Crystal; Case; Theory; Remark; Initial-state Bader charge of Ir (no core hole) [e]; net Bader charge of the core-ionized iridium atom, core-hole charge included [e]; Full span of initial-state Ir 4f7/2 XPS shifts within the set of like atoms (highest − lowest) [eV]
bare (111)-oriented iridium surface; "surface Ir atom (bonded to 9 Ir, and to O of the adsorbate; 0.1 Å above the adsorbate-free surface's top heavy atom; one of 4 alike) beside reacted H2O2 (split into H2O (on Ir) and O (on Ir)), adsorbate coverage of 0.98 per nm²"; r2SCAN on r2SCAN+rVV10 geometries; other products may be lower; 0.15; -0.01; 0.08